Computed values

At the CHGNet 0.3.0 (machine-learned potential) level, a sheet of Bi2S3 shows a mean in-plane stiffness (2D Young's modulus) of 18.76 N/m. According to DFT (PBE), a 2D form of CdGeCl$_6$ has a mean in-plane stiffness (2D Young's modulus) of 15.40 N/m. According to PBE+D3(BJ), a 2D form of MoS$_2$ has a mean in-plane stiffness (2D Young's modulus) of 131.2 N/m. According to MACE-MPA-0 (machine-learned potential), a 2D form of TaSe$_2$ has a mean in-plane stiffness (2D Young's modulus) of 66.36 N/m. According to DFT (PBE), a 2D form of Sc$_2$SeTe$_2$ has a mean in-plane stiffness (2D Young's modulus) of 74.05 N/m. At the PBE+D3 level, a 2D form of Al$_2$SeS shows a mean in-plane stiffness (2D Young's modulus) of 76.57 N/m. At the PET-OMAD-S (machine-learned potential) level, a 2D form of WS$_2$ shows a mean in-plane stiffness (2D Young's modulus) of 134.2 N/m. According to DFT (PBE), a 2D form of Sn$_2$GeSe$_6$ has a mean in-plane stiffness (2D Young's modulus) of 60.00 N/m.